tetragonal CaAl2Se4 in I422, no. 97 by PBEsol -> mean electron effective mass 0.37 electron masses
orthorhombic HfSnO4 in Cmmm, no. 65, under biaxial strain of +1% in the (001) plane by r2SCAN -> energy relative to the unstrained cell 2.557 meV/atom, mean in-plane stress, positive in tension 3.606 GPa
trigonal LiInTe2 in P-3m1, no. 164, under uniaxial strain of -0.75% in the [11-20] direction by PET-OMat-S (machine-learned potential) -> volume 27.9 Å³ per atom
hexagonal MoN2 in P-6m2, no. 187, under biaxial strain of -2% in the (0001) plane by HSE06 -> theoretical band gap 1.58 eV